DFT results

Q: What does harmonic transition-state theory on RPBE//rev-vdW-DF2 give for the reaction Si2H6* → 2 SiH3* on Si-terminated CoSi2(111) precovered with 3.6 CO per nm² (cell cross-section 1.12 nm^2) (remark: the reactant is unbound in this method, so this means little)?
A: The 200 °C forward rate constant, log10(k/s⁻¹) is -4.5, the 300 °C forward rate constant, log10(k/s⁻¹) is -1.7 and the 400 °C forward rate constant, log10(k/s⁻¹) is 0.2.

Task: estimate the harmonic transition-state theory on optB88-vdW//rev-vdW-DF2 result for the surface reaction CH3CH(CH3)CH(CH3)CH3_ads → CH3CH(CH3)C(CH3)CH3_ads + H_ads on single-crystal Ru(10-11) (remark: the same calculation in rev-vdW-DF2 missed its lab check on barriers).
Answer: 200 °C forward rate constant, log10(k/s⁻¹) 4.1, 300 °C forward rate constant, log10(k/s⁻¹) 5.5, 400 °C forward rate constant, log10(k/s⁻¹) 6.5, log10 of the reverse rate constant in s⁻¹ at 300 °C, per site at unit coverages 6.0 and log10 of the reactive sticking probability at 300 °C -2.9

Q: What does harmonic transition-state theory on r²SCAN+rVV10//rev-vdW-DF2 give for the surface reaction IrF6(ads) + H(ads) → IrF5(ads) + HF(ads) on Ir(211) (remark: the same calculation in rev-vdW-DF2 missed its lab check on barriers; only an estimate, as no saddle converged)?
A: The base-10 logarithm of the per-site forward rate constant in s⁻¹ at 200 °C and unit coverages is 2.8, the base-10 logarithm of the per-site forward rate constant in s⁻¹ at 300 °C and unit coverages is 4.8, the base-10 logarithm of the per-site forward rate constant in s⁻¹ at 400 °C and unit coverages is 6.3 and the log10 of the reverse rate constant in s⁻¹ at 300 °C, per site at unit coverages is -3.1.

Task: estimate the harmonic transition-state theory on rev-vdW-DF2 result for *H2O → *OH + *H on Mo(110) predosed with oxygen to 10.7 atoms nm⁻² (cell cross-section 1.12 nm^2) (remark: this method missed its lab check on clean surfaces' barriers; the layer rearranges into a lower form than its reference; the layer has a lower arrangement that the search missed; counts from the reactant's rearranged layer).
Answer: 200 °C forward rate constant, log10(k/s⁻¹) 6.1, 300 °C forward rate constant, log10(k/s⁻¹) 7.3, 400 °C forward rate constant, log10(k/s⁻¹) 8.1 and log10 of the reverse rate constant in s⁻¹ at 300 °C, per site at unit coverages -1.8

Task: estimate the harmonic transition-state theory on rev-vdW-DF2 result for the reaction Mo(N(CH3)2)* + H* → Mo* + HN(CH3)2* on Mo/N-terminated β-Mo2N(001) (remark: this method missed its lab check on barriers; the saddle is only one stage's, and another may be higher; DFT didn't follow the whole path).
Answer: base-10 logarithm of the per-site forward rate constant in s⁻¹ at 200 °C and unit coverages -1.5, base-10 logarithm of the per-site forward rate constant in s⁻¹ at 300 °C and unit coverages 1.3, base-10 logarithm of the per-site forward rate constant in s⁻¹ at 400 °C and unit coverages 3.2 and log10 of the reverse rate constant in s⁻¹ at 300 °C, per site at unit coverages 7.6

Task: estimate the harmonic transition-state theory on RPBE//rev-vdW-DF2 result for the elementary step CH3CCHCCH3* → CH3CCH* + CH3C* on NiAl(110) with mixed Al/Ni termination.
Answer: 200 °C forward rate constant, log10(k/s⁻¹) 5.7, 300 °C forward rate constant, log10(k/s⁻¹) 6.9, 400 °C forward rate constant, log10(k/s⁻¹) 7.8 and log10 of the reverse rate constant in s⁻¹ at 300 °C, per site at unit coverages 2.4

Q: What does harmonic transition-state theory on rev-vdW-DF2 give for the reaction HF* + O* → OH* + F* on W(110) (remark: this method missed its lab check on barriers)?
A: The base-10 logarithm of the per-site forward rate constant in s⁻¹ at 200 °C and unit coverages is 11.8, the base-10 logarithm of the per-site forward rate constant in s⁻¹ at 300 °C and unit coverages is 11.7, the base-10 logarithm of the per-site forward rate constant in s⁻¹ at 400 °C and unit coverages is 11.7 and the log10 of the reverse rate constant in s⁻¹ at 300 °C, per site at unit coverages is 10.4.

Task: estimate the harmonic transition-state theory on RPBE//rev-vdW-DF2 result for the elementary step RhCl(PF3)2* + H* ⟶ Rh(PF3)2* + HCl* on H-precovered Rh(111) at 12.7 H per nm² (cell cross-section 1.57 nm^2) (remark: may be too fast, as any rise to the separated fragments isn't counted).
Answer: base-10 logarithm of the per-site forward rate constant in s⁻¹ at 200 °C and unit coverages 4.6, base-10 logarithm of the per-site forward rate constant in s⁻¹ at 300 °C and unit coverages 6.3 and base-10 logarithm of the per-site forward rate constant in s⁻¹ at 400 °C and unit coverages 7.4

Task: estimate the harmonic transition-state theory on optB88-vdW//rev-vdW-DF2 result for surface decomposition of CH2CN* to CHCN* + H* on the Al termination of RuAl(100) (remark: the same calculation in rev-vdW-DF2 missed its lab check on barriers).
Answer: 200 °C forward rate constant, log10(k/s⁻¹) -0.6, 300 °C forward rate constant, log10(k/s⁻¹) 2.0, 400 °C forward rate constant, log10(k/s⁻¹) 3.8 and log10 of the reverse rate constant in s⁻¹ at 300 °C, per site at unit coverages 3.1

Task: estimate the harmonic transition-state theory on rev-vdW-DF2 result for the reaction Ir(C2H4)2(Cp)* → Ir(cyclo[CCHCHCHCH])(C2H4)2* + H* on Al/Ir-terminated IrAl(110) (remark: this method missed its lab check on barriers).
Answer: 200 °C forward rate constant, log10(k/s⁻¹) 12.7, 300 °C forward rate constant, log10(k/s⁻¹) 12.6, 400 °C forward rate constant, log10(k/s⁻¹) 12.6, log10 of the reverse rate constant in s⁻¹ at 300 °C, per site at unit coverages -5.1 and log10 of the reactive sticking probability at 300 °C -0.1

Q: What does harmonic transition-state theory on rev-vdW-DF2 give for the decomposition of adsorbed CH3C(CH3)N to adsorbed CH3C(CH2)N and adsorbed H on the nitrogen-terminated (10-11) face of ε-TaN (remark: this method missed its lab check on barriers)?
A: The 200 °C forward rate constant, log10(k/s⁻¹) is 6.8, the 300 °C forward rate constant, log10(k/s⁻¹) is 7.9, the 400 °C forward rate constant, log10(k/s⁻¹) is 8.6 and the log10 of the reverse rate constant in s⁻¹ at 300 °C, per site at unit coverages is -1.9.

Task: estimate the harmonic transition-state theory on optB88-vdW//rev-vdW-DF2 result for the reaction Ti(CH3)(Cp)* → Ti(Cp)* + CH3* on Al-terminated Al3Ti(110) (remark: the same calculation in rev-vdW-DF2 missed its lab check on barriers).
Answer: 200 °C forward rate constant, log10(k/s⁻¹) 9.8, 300 °C forward rate constant, log10(k/s⁻¹) 10.3, 400 °C forward rate constant, log10(k/s⁻¹) 10.7 and log10 of the reverse rate constant in s⁻¹ at 300 °C, per site at unit coverages 7.5

Q: What does harmonic transition-state theory on r²SCAN+rVV10//rev-vdW-DF2 give for the reaction Ti(CH3CH(CH2)CH3)(N(CH3)2)2Cl* + H* → Ti(N(CH3)2)2Cl* + CH3CH(CH3)CH3* on Al-terminated γ-TiAl(110) (remark: the same calculation in rev-vdW-DF2 missed its lab check on barriers; the slab's lower magnetic state isn't used)?
A: The base-10 logarithm of the per-site forward rate constant in s⁻¹ at 200 °C and unit coverages is 3.0, the base-10 logarithm of the per-site forward rate constant in s⁻¹ at 300 °C and unit coverages is 4.8, the base-10 logarithm of the per-site forward rate constant in s⁻¹ at 400 °C and unit coverages is 6.1 and the log10 of the reverse rate constant in s⁻¹ at 300 °C, per site at unit coverages is -1.8.

Q: What does harmonic transition-state theory on optB88-vdW//rev-vdW-DF2 give for the surface reaction SiH2Cl_ads → SiHCl_ads + H_ads on single-crystal Cu(111) (remark: the same calculation in rev-vdW-DF2 missed its lab check on barriers)?
A: The 200 °C forward rate constant, log10(k/s⁻¹) is 10.3, the 300 °C forward rate constant, log10(k/s⁻¹) is 10.9, the 400 °C forward rate constant, log10(k/s⁻¹) is 11.3 and the log10 of the reverse rate constant in s⁻¹ at 300 °C, per site at unit coverages is 11.3.

Task: estimate the harmonic transition-state theory on RPBE//rev-vdW-DF2 result for the reaction Al(iPr-amd)Cl* → Al(iPr-amd)* + Cl* on Al-terminated θ-CuAl2(001) (iPr-amd: N,N'-diisopropylacetamidinate).
Answer: 200 °C forward rate constant, log10(k/s⁻¹) 10.0, 300 °C forward rate constant, log10(k/s⁻¹) 10.7, 400 °C forward rate constant, log10(k/s⁻¹) 11.2 and log10 of the reverse rate constant in s⁻¹ at 300 °C, per site at unit coverages 13.1

Task: estimate the harmonic transition-state theory on optB88-vdW//rev-vdW-DF2 result for CH3CH2CH3* → CH3CH2CH2* + H* on C49 TiSi2(021) (Si-terminated, a < c < b setting) (remark: the same calculation in rev-vdW-DF2 missed its lab check on barriers).
Answer: 200 °C forward rate constant, log10(k/s⁻¹) -3.9, 300 °C forward rate constant, log10(k/s⁻¹) -1.1, 400 °C forward rate constant, log10(k/s⁻¹) 0.8, log10 of the reverse rate constant in s⁻¹ at 300 °C, per site at unit coverages -4.3 and log10 of the reactive sticking probability at 300 °C -13.2